DFT results

double perovskite LiLa2TaO6, +2% biaxial (001) strain at constant perpendicular cell length; PBEsol; computed VBM–CBM gap 3.86 eV
SrTiO2 (R3m), with the lattice vectors of SrZrO2; PBEsol; computed VBM–CBM gap 0.00 eV